Calculated properties

PtSSe (space group I212121) | PBEsol | DOS within ~0.2 eV of EF: 0.514 states/eV per atom